r2SCAN with HSE06 band edges predicts that a missing Se atom in lanthanum fluoride selenide [P63/mmc, #194] (remark: further charges may be stable) has a PL band width W(300 K) for hole capture by the +1 state of 0.49 eV.
r2SCAN with HSE06 band edges predicts that a substitutional Cu impurity at the Nb site in ferroelectric lithium niobate (remark: further charges may be stable) has a PL band width W(300 K) for hole capture by the -3 state of 0.58 eV.
r2SCAN with HSE06 band edges gives a Mo self-interstitial in lanthanum molybdenum oxide (La2MoO6) [I41/acd, #142] a spectral width of the emission at room temperature (e⁻ capture, initial q = +6) of 0.52 eV.
r2SCAN with HSE06 band edges predicts that a substitutional Ni impurity at the Na site in BNa3P2 [P21/c, #14] (4e site (0.26, 0.71, 0.18)) has a PL band width W(300 K) for hole capture by the -1 state of 0.36 eV.
r2SCAN+rVV10 with HSE06 band edges gives a substitutional Zr impurity at the Sm site in sodium samarium selenide (NaSmSe2) [R-3m, #166] (remark: further charges may be stable) a PL band width W(300 K) for hole capture by the 0 state of 0.30 eV.
hybrid DFT (HSE06) predicts that Br on Se's site in γ-GaSe [R3m] (site 3a at 0 0 0.29) has a PL band width W(300 K) for hole capture by the 0 state of 0.46 eV.
r2SCAN+rVV10 with HSE06 band edges predicts that a substitutional Al impurity at the Sn site in magnesium tin selenide (Mg4SnSe6) [Cc, #9] has a spectral width of the emission at room temperature (e⁻ capture, initial q = 0) of 0.49 eV.
hybrid DFT (HSE06) gives a substitutional Mn impurity at the B site in hexagonal boron nitride a PL band width W(300 K) for hole capture by the -1 state of 0.56 eV.
r2SCAN with HSE06 band edges gives a substitutional Mn impurity at the Si site in BaN10Si7 [Pc, #7] (position 2a, x/a = 0.42, y/b = 0.03, z/c = 0.34) (remark: further charges may be stable) a spectral width of the emission at room temperature (e⁻ capture, initial q = 0) of 0.72 eV.
r2SCAN+rVV10 with HSE06 band edges gives a missing I atom in thulium oxyiodide [P4/nmm, #129] a PL band width W(300 K) for hole capture by the 0 state of 0.48 eV.
r2SCAN with HSE06 band edges predicts that a substitutional N impurity at the O site in tribarium silicate [I4/mcm, #140] (16l site at (0.13, 0.63, 0.34)) has a spectral width of the emission at room temperature (e⁻ capture, initial q = 0) of 0.66 eV.
r2SCAN with HSE06 band edges predicts that a substitutional N impurity at the O site in barium scandium aluminum oxide (Ba6Sc2Al4O15) [P2/c, #13] (2e site (0, 0.72, 0.25)) (remark: further charges may be stable) has a spectral width of the emission at room temperature (e⁻ capture, initial q = 0) of 0.65 eV.
hybrid DFT (HSE06) gives interstitial Li in wurtzite BeO [P63mc] (remark: further charges may be stable) a PL band width W(300 K) for hole capture by the 0 state of 1.26 eV.
r2SCAN with HSE06 band edges gives a Ga self-interstitial in Ga4O8Si [C2/m, #12] (remark: further charges may be stable) a PL band width W(300 K) for hole capture by the +1 state of 0.75 eV.
r2SCAN with HSE06 band edges gives F on O's site in NH4ScAs2O7 [P21/c] (site 4e at 0.15 0.6 0.02) (remark: The perfect crystal gains by a distortion that a defect or a carrier set off in another calculation, so it is probably unstable at 0 K, and these numbers are for the undistorted form) a spectral width of the emission at room temperature (e⁻ capture, initial q = 0) of 0.89 eV.
r2SCAN with HSE06 band edges predicts that a substitutional Mg impurity at the Y site in YGG (yttrium gallium garnet) (remark: further charges may be stable) has a spectral width of the emission at room temperature (e⁻ capture, initial q = 0) of 0.68 eV.